Computed values

Q: What does HSE06 hybrid DFT give for Na3Y2(BO3)3 (Amm2)?
A: The calculated minimum direct band gap is 5.65 eV and the calculated band gap with SOC is 5.65 eV.

Q: What does r2SCAN meta-GGA give for Mg2IrAg (Fm-3m) (remark: metallic, and in good metals electrons carry most of the heat)?
A: The Pugh ratio (K/G) is 3.43, the longitudinal speed of sound is 4.12 km/s, the transverse sound velocity is 1.89 km/s, the Debye sound velocity vD is 2.13 km/s, the θD is 251 K and the minimum lattice thermal conductivity is 0.69 W/(m K).

Task: estimate the r2SCAN meta-GGA result for tetragonal Ce₃PN₅ (I4/mcm).
Answer: volume 13.3 Å3/atom

Task: estimate the r²SCAN+rVV10 result for monoclinic UK₃Te₄ (P2/c).
Answer: potassium 3p occupation number per atom 6.0, band center ε_3p − E_VBM of occupied K states -13.28 eV, uranium 6d occupation number per atom 2.6, uranium 5f occupation number per atom 2.9, band center ε_5f − E_VBM of occupied U states -0.51 eV and tellurium 5s occupation number per atom 1.7

Task: estimate the r2SCAN meta-GGA result for tetragonal Rh₄Ru (I4/m).
Answer: bulk modulus K 294 GPa

Task: estimate the r²SCAN with spin–orbit coupling result for orthorhombic ordered K₀.₂₅Na₀.₅Li₀.₂₅Br (Cmcm).
Answer: spin-orbit-induced spin splitting in the valence band 0.00 meV, linear spin-splitting coefficient for holes 0.00 eV Å, spin-splitting energy ΔE (CB) 0.00 meV and conduction-band spin-splitting constant α 0.00 eV Å

Q: What does r²SCAN+rVV10 give for orthorhombic K₂SiP₂ (Ibam)?
A: The ⟨V_Bader⟩(K) is 22.6 Å3, the ⟨V_Bader⟩(Si) is 8.9 Å3 and the ⟨V_Bader⟩(P) is 39.6 Å3.

Q: What does r2SCAN meta-GGA give for monoclinic Am₃Al₄LaO₁₂ (C2)?
A: The ⟨V_Bader⟩(La) is 16.3 Å3, the ⟨V_Bader⟩(Al) is 3.1 Å3, the ⟨V_Bader⟩(Am) is 16.1 Å3 and the ⟨V_Bader⟩(O) is 11.4 Å3.

Q: What does r²SCAN+rVV10 give for RuH2Cl6 (C2/c)?
A: The ruthenium 4d occupation number per atom is 6.3, the band center ε_4d − E_VBM of occupied Ru states is -3.38 eV, the hydrogen 1s occupation number per atom is 0.4, the band center ε_1s − E_VBM of occupied H states is -5.89 eV, the chlorine 3p occupation number per atom is 5.3 and the band center ε_3p − E_VBM of occupied Cl states is -2.97 eV.

Q: What does r2SCAN meta-GGA give for monoclinic Ni₃Sc₄ (C2/m)?
A: The wavelength of the reflectance dip is 450 nm and the reflectance at the dip is 44 %.

Task: estimate the r²SCAN+rVV10 result for orthorhombic ScCe₃O₄Br₄ (Amm2).
Answer: oxygen 2p occupation number per atom 4.7, band center ε_2p − E_VBM of occupied O states -4.90 eV, bromine 4p occupation number per atom 5.4 and band center ε_4p − E_VBM of occupied Br states -4.33 eV

Task: estimate the r2SCAN meta-GGA result for rhombohedral ordered K₀.₈Na₀.₂F (R-3m).
Answer: Bader partial charge averaged over K sites 0.87 e, Bader partial charge averaged over Na sites 0.90 e and Bader partial charge averaged over F sites -0.87 e